First-principles data

1. Nb3Fe8Ir [P3m1]: r2SCAN states at the Fermi level 1.04 per eV per atom
2. B1 Ga2 Rh2 Sr1 [P4/mmm]: r2SCAN states at the Fermi level 0.51 per eV per atom
3. HfCuGe [P63/mmc]: r2SCAN states at the Fermi level 0.31 per eV per atom
4. P2 Sc3 Te1 [P-3m1]: r2SCAN states at the Fermi level 0.25 per eV per atom
5. Au2 Ba5 Pt2 [Cmce]: r2SCAN states at the Fermi level 0.46 per eV per atom
6. Ga2 Sn3 Y3 [Cmcm]: r2SCAN states at the Fermi level 0.29 per eV per atom
7. Mo1 Sn2 Ti3 [Cmmm]: r2SCAN states at the Fermi level 0.55 per eV per atom
8. P12 Ru19 Zr5 [P-62m]: r2SCAN states at the Fermi level 0.46 per eV per atom
9. Pt9 Sn1 Ti2 [P4/mmm]: r2SCAN states at the Fermi level 0.27 per eV per atom
10. Al1 Fe2 Si1 [Fm-3m]: r2SCAN states at the Fermi level 0.63 per eV per atom
11. Mg2 Ru2 Si1 [P4/mbm]: r2SCAN states at the Fermi level 0.57 per eV per atom
12. La1 Mg1 Ru1 [C2/m]: r2SCAN states at the Fermi level 0.45 per eV per atom